DFT results

Compound  System  Method  Remark  Result
the reaction cyclo[CCHCHCHCHCH]* → CHCHCHCHCHC* on Si-terminated C49-TiSi2(021) (axes a < c < b)  -  harmonic transition-state theory on rev-vdW-DF2  this method missed its lab check on barriers  base-10 logarithm of the forward reaction rate constant in s⁻¹ at 200 °C 1.0; base-10 logarithm of the forward reaction rate constant in s⁻¹ at 300 °C 2.9; base-10 logarithm of the forward reaction rate constant in s⁻¹ at 400 °C 4.2; log10 of the reverse rate constant in s⁻¹ at 300 °C 6.1
surface dissociation step CH3CH2CH2* + * → CH3CHCH2* + H* on Ni/Si-terminated NiSi(111)  -  harmonic transition-state theory on rev-vdW-DF2  this method missed its lab check on barriers; the barrier may be too low, as DFT didn't follow the whole path  base-10 logarithm of the forward reaction rate constant in s⁻¹ at 200 °C -0.8; base-10 logarithm of the forward reaction rate constant in s⁻¹ at 300 °C 1.6; base-10 logarithm of the forward reaction rate constant in s⁻¹ at 400 °C 3.3; log₁₀(k_−1/s⁻¹), reverse step, per site with θ = 1 for each reacting adsorbate, T = 300 °C 0.1
reaction Cu(acac)2* → Cu(CH3C(O)CHC(CH2)O)(acac)* + H* on Al-terminated θ-CuAl2(001) precovered with 3.8 CH3 per nm²  1.83 nm² cell, acac: acetylacetonate  harmonic transition-state theory on r2SCAN+rVV10//rev-vdW-DF2  the same calculation in rev-vdW-DF2 missed its lab check on clean surfaces' barriers; the surface itself rearranges; it may split as it lands; the search may have missed a lower arrangement of the layer; may be too fast, as any rise to the separated fragments isn't counted  base-10 logarithm of the forward reaction rate constant in s⁻¹ at 200 °C 3.3; base-10 logarithm of the forward reaction rate constant in s⁻¹ at 300 °C 4.8; base-10 logarithm of the forward reaction rate constant in s⁻¹ at 400 °C 6.0
ScBr2* + H* → ScBr* + HBr* step on the (111) surface of Al3Sc with mixed Al/Sc termination  -  harmonic transition-state theory on r2SCAN+rVV10//rev-vdW-DF2  the same calculation in rev-vdW-DF2 missed its lab check on barriers; no saddle was found on the path  log10 of the forward rate constant in s⁻¹ at 200 °C, per site at unit coverages -18.1; log10 of the forward rate constant in s⁻¹ at 300 °C, per site at unit coverages -12.3; log10 of the forward rate constant in s⁻¹ at 400 °C, per site at unit coverages -8.2; log₁₀(k_−1/s⁻¹), reverse step, per site with θ = 1 for each reacting adsorbate, T = 300 °C 12.2
reaction Ru(C6H6)(chd)* + O* → Ru(C6H6)* + cyclo[CH(O)CH2CH2CHCHCH]* on Ru(10-15)  chd: 1,3-cyclohexadiene  harmonic transition-state theory on optB88-vdW//rev-vdW-DF2  the same calculation in rev-vdW-DF2 missed its lab check on barriers; only an estimate, as no saddle converged  log10 of the forward rate constant in s⁻¹ at 200 °C, per site at unit coverages -5.6; log10 of the forward rate constant in s⁻¹ at 300 °C, per site at unit coverages -2.2; log10 of the forward rate constant in s⁻¹ at 400 °C, per site at unit coverages 0.2; log₁₀(k_−1/s⁻¹), reverse step, per site with θ = 1 for each reacting adsorbate, T = 300 °C -9.7
detachment of acac from SiH2 in SiH2OC(CH3)(CHC(CH3)(O))* on Rh(211), with both fragments remaining adsorbed  acac: acetylacetonate  harmonic transition-state theory on RPBE//rev-vdW-DF2  the barrier may be too low, as DFT didn't follow the whole path  base-10 logarithm of the forward reaction rate constant in s⁻¹ at 200 °C 7.7; base-10 logarithm of the forward reaction rate constant in s⁻¹ at 300 °C 8.9; base-10 logarithm of the forward reaction rate constant in s⁻¹ at 400 °C 9.7; log₁₀(k_−1/s⁻¹), reverse step, per site with θ = 1 for each reacting adsorbate, T = 300 °C 6.4
surface dissociation step Al(C2H5)2Cl* + * → Al(C2H5)2* + Cl* on Al/Co-terminated CoAl(110)  -  harmonic transition-state theory on RPBE//rev-vdW-DF2  -  base-10 logarithm of the forward reaction rate constant in s⁻¹ at 200 °C 13.0; base-10 logarithm of the forward reaction rate constant in s⁻¹ at 300 °C 13.1; base-10 logarithm of the forward reaction rate constant in s⁻¹ at 400 °C 13.1; log₁₀(k_−1/s⁻¹), reverse step, per site with θ = 1 for each reacting adsorbate, T = 300 °C 11.4; log10 of the reactive sticking coefficient at 300 °C -1.7
elementary step CHCCCH* + * → CHCCC* + H* on Mo(321)  -  harmonic transition-state theory on r2SCAN+rVV10//rev-vdW-DF2  the same calculation in rev-vdW-DF2 missed its lab check on barriers  base-10 logarithm of the forward reaction rate constant in s⁻¹ at 200 °C 7.5; base-10 logarithm of the forward reaction rate constant in s⁻¹ at 300 °C 8.5; base-10 logarithm of the forward reaction rate constant in s⁻¹ at 400 °C 9.2; log₁₀(k_−1/s⁻¹), reverse step, per site with θ = 1 for each reacting adsorbate, T = 300 °C 3.9; log10 of the reactive sticking coefficient at 300 °C 0.0
the reaction CO2* → CO* + O* on Ru/Si-terminated CsCl-type RuSi(110)  -  harmonic transition-state theory on r2SCAN+rVV10//rev-vdW-DF2  the same calculation in rev-vdW-DF2 missed its lab check on barriers  base-10 logarithm of the forward reaction rate constant in s⁻¹ at 200 °C 8.3; base-10 logarithm of the forward reaction rate constant in s⁻¹ at 300 °C 8.7; base-10 logarithm of the forward reaction rate constant in s⁻¹ at 400 °C 8.9; log₁₀(k_−1/s⁻¹), reverse step, per site with θ = 1 for each reacting adsorbate, T = 300 °C -0.2; log10 of the reactive sticking coefficient at 300 °C -3.3
surface reaction MoO(NH)(OH)Cl2(ads) → MoO(NH)(OH)Cl(ads) + Cl(ads) on the Mo/N-terminated (001) plane of β-Mo2N  -  harmonic transition-state theory on rev-vdW-DF2  this method missed its lab check on barriers  base-10 logarithm of the forward reaction rate constant in s⁻¹ at 200 °C 12.1; base-10 logarithm of the forward reaction rate constant in s⁻¹ at 300 °C 12.2; base-10 logarithm of the forward reaction rate constant in s⁻¹ at 400 °C 12.3; log₁₀(k_−1/s⁻¹), reverse step, per site with θ = 1 for each reacting adsorbate, T = 300 °C 4.1
formation of Ir(CO)3* and CH3C(CH2)CH3* from Ir(CH3C(CH2)CH3)(CO)3* on IrAl(110) terminated by both Al and Ir atoms  -  harmonic transition-state theory on RPBE//rev-vdW-DF2  no saddle, and the path may rise further  base-10 logarithm of the forward reaction rate constant in s⁻¹ at 200 °C 13.0; base-10 logarithm of the forward reaction rate constant in s⁻¹ at 300 °C 13.1; base-10 logarithm of the forward reaction rate constant in s⁻¹ at 400 °C 13.1; log₁₀(k_−1/s⁻¹), reverse step, per site with θ = 1 for each reacting adsorbate, T = 300 °C 7.4
the reaction CH3C(N)NC(CH2)CHO* → CH3C(N)NC(CH2)CO* + H* on Cu(111)  -  harmonic transition-state theory on rev-vdW-DF2  this method missed its lab check on barriers  base-10 logarithm of the forward reaction rate constant in s⁻¹ at 200 °C 4.0; base-10 logarithm of the forward reaction rate constant in s⁻¹ at 300 °C 5.7; base-10 logarithm of the forward reaction rate constant in s⁻¹ at 400 °C 6.8; log₁₀(k_−1/s⁻¹), reverse step, per site with θ = 1 for each reacting adsorbate, T = 300 °C 8.8
reaction Ti(NH2)CpCl2* → Ti(HCl)Cp(NH)Cl* on N/Ti-terminated TiN(100)  -  harmonic transition-state theory on RPBE//rev-vdW-DF2  no saddle, and the path may rise further  base-10 logarithm of the forward reaction rate constant in s⁻¹ at 200 °C -15.4; base-10 logarithm of the forward reaction rate constant in s⁻¹ at 300 °C -9.8; base-10 logarithm of the forward reaction rate constant in s⁻¹ at 400 °C -5.8
Al(N(CH3)2)Br* → AlBr* + N(CH3)2* on the Al-terminated Al3Ti(110) surface  -  harmonic transition-state theory on rev-vdW-DF2  this method missed its lab check on barriers  base-10 logarithm of the forward reaction rate constant in s⁻¹ at 200 °C 3.1; base-10 logarithm of the forward reaction rate constant in s⁻¹ at 300 °C 4.9; base-10 logarithm of the forward reaction rate constant in s⁻¹ at 400 °C 6.2; log₁₀(k_−1/s⁻¹), reverse step, per site with θ = 1 for each reacting adsorbate, T = 300 °C 8.5
reaction Ir(Cp)* → Ir* + (Cp)* on Ir(111)  -  harmonic transition-state theory on rev-vdW-DF2  this method missed its lab check on barriers; DFT didn't follow the whole path  base-10 logarithm of the forward reaction rate constant in s⁻¹ at 200 °C -0.8; base-10 logarithm of the forward reaction rate constant in s⁻¹ at 300 °C 1.2; base-10 logarithm of the forward reaction rate constant in s⁻¹ at 400 °C 2.6; log₁₀(k_−1/s⁻¹), reverse step, per site with θ = 1 for each reacting adsorbate, T = 300 °C 7.8
reaction SiO* → O* + Si* on Si-terminated MnP-type RhSi(011) (axes b < a < c)  -  harmonic transition-state theory on RPBE//rev-vdW-DF2  -  base-10 logarithm of the forward reaction rate constant in s⁻¹ at 200 °C 1.4; base-10 logarithm of the forward reaction rate constant in s⁻¹ at 300 °C 3.6; base-10 logarithm of the forward reaction rate constant in s⁻¹ at 400 °C 5.0; log₁₀(k_−1/s⁻¹), reverse step, per site with θ = 1 for each reacting adsorbate, T = 300 °C 13.0; log10 of the reactive sticking coefficient at 300 °C 0.0
cyclo[CH(SiI3)CHCHCHCH](ads) → C5H5(ads) + SiI3(ads) over Co/Si-terminated CoSi (100)  -  harmonic transition-state theory on rev-vdW-DF2  this method missed its lab check on barriers  base-10 logarithm of the forward reaction rate constant in s⁻¹ at 200 °C 7.3; base-10 logarithm of the forward reaction rate constant in s⁻¹ at 300 °C 8.4; base-10 logarithm of the forward reaction rate constant in s⁻¹ at 400 °C 9.2; log₁₀(k_−1/s⁻¹), reverse step, per site with θ = 1 for each reacting adsorbate, T = 300 °C -4.3; log10 of the reactive sticking coefficient at 300 °C 0.0
the reaction Mo(CO)5* → Mo(CO)4* + CO* on Si-terminated tetragonal MoSi2(112)  -  harmonic transition-state theory on r2SCAN+rVV10//rev-vdW-DF2  the same calculation in rev-vdW-DF2 missed its lab check on barriers  base-10 logarithm of the forward reaction rate constant in s⁻¹ at 200 °C 7.5; base-10 logarithm of the forward reaction rate constant in s⁻¹ at 300 °C 8.3; base-10 logarithm of the forward reaction rate constant in s⁻¹ at 400 °C 8.8; log₁₀(k_−1/s⁻¹), reverse step, per site with θ = 1 for each reacting adsorbate, T = 300 °C 6.2
*SiH2Br → *SiH2 + *Br on NbSi2(10-12) (Si-terminated)  -  harmonic transition-state theory on optB88-vdW//rev-vdW-DF2  the same calculation in rev-vdW-DF2 missed its lab check on barriers; no saddle, as the path falls straight to the products  base-10 logarithm of the forward reaction rate constant in s⁻¹ at 200 °C 11.2; base-10 logarithm of the forward reaction rate constant in s⁻¹ at 300 °C 11.4; base-10 logarithm of the forward reaction rate constant in s⁻¹ at 400 °C 11.6; log₁₀(k_−1/s⁻¹), reverse step, per site with θ = 1 for each reacting adsorbate, T = 300 °C 6.2
elementary step *Al(N(CH3)2) + *H → *Al + *HN(CH3)2 on the Al/Ni termination of NiAl(110)  -  harmonic transition-state theory on r2SCAN+rVV10//rev-vdW-DF2  the same calculation in rev-vdW-DF2 missed its lab check on barriers; the saddle is only one stage's, and another may be higher; DFT didn't follow the whole path  log10 of the forward rate constant in s⁻¹ at 200 °C, per site at unit coverages -3.8; log10 of the forward rate constant in s⁻¹ at 300 °C, per site at unit coverages -0.9; log10 of the forward rate constant in s⁻¹ at 400 °C, per site at unit coverages 1.0; log₁₀(k_−1/s⁻¹), reverse step, per site with θ = 1 for each reacting adsorbate, T = 300 °C 8.9
the reaction CH3N(CH)CH* → CH3NCH* + CH* on Al/Rh-terminated RhAl(110)  -  harmonic transition-state theory on optB88-vdW//rev-vdW-DF2  the same calculation in rev-vdW-DF2 missed its lab check on barriers  base-10 logarithm of the forward reaction rate constant in s⁻¹ at 200 °C 3.2; base-10 logarithm of the forward reaction rate constant in s⁻¹ at 300 °C 5.0; base-10 logarithm of the forward reaction rate constant in s⁻¹ at 400 °C 6.3; log₁₀(k_−1/s⁻¹), reverse step, per site with θ = 1 for each reacting adsorbate, T = 300 °C 2.3
TiBr2* → TiBr* + Br* step on the Al-terminated γ-TiAl(110) slab  -  harmonic transition-state theory on r2SCAN+rVV10//rev-vdW-DF2  the same calculation in rev-vdW-DF2 missed its lab check on barriers; the energy of spin polarization is rev-vdW-DF2's; the slab's lower magnetic state isn't used  base-10 logarithm of the forward reaction rate constant in s⁻¹ at 200 °C 2.2; base-10 logarithm of the forward reaction rate constant in s⁻¹ at 300 °C 3.9; base-10 logarithm of the forward reaction rate constant in s⁻¹ at 400 °C 5.2; log₁₀(k_−1/s⁻¹), reverse step, per site with θ = 1 for each reacting adsorbate, T = 300 °C 11.2
the reaction Ta(CH3O)2N* + H* → Ta(CH3O)N* + CH3OH* on N-terminated ε-TaN(10-11)  -  harmonic transition-state theory on optB88-vdW//rev-vdW-DF2  the same calculation in rev-vdW-DF2 missed its lab check on barriers; the saddle is only one stage's, and another may be higher; DFT didn't follow the whole path  log10 of the forward rate constant in s⁻¹ at 200 °C, per site at unit coverages -13.2; log10 of the forward rate constant in s⁻¹ at 300 °C, per site at unit coverages -8.5; log10 of the forward rate constant in s⁻¹ at 400 °C, per site at unit coverages -5.1; log₁₀(k_−1/s⁻¹), reverse step, per site with θ = 1 for each reacting adsorbate, T = 300 °C 8.9
SiHOH(ads) → OH(ads) + SiH(ads) on Si-terminated t-WSi2(112)  -  harmonic transition-state theory on optB88-vdW//rev-vdW-DF2  the same calculation in rev-vdW-DF2 missed its lab check on barriers  base-10 logarithm of the forward reaction rate constant in s⁻¹ at 200 °C 8.2; base-10 logarithm of the forward reaction rate constant in s⁻¹ at 300 °C 8.9; base-10 logarithm of the forward reaction rate constant in s⁻¹ at 400 °C 9.5